First-principles data

triclinic C15H13NO5 in P1 | hybrid DFT (HSE06) | calculated bandgap: 3.22 eV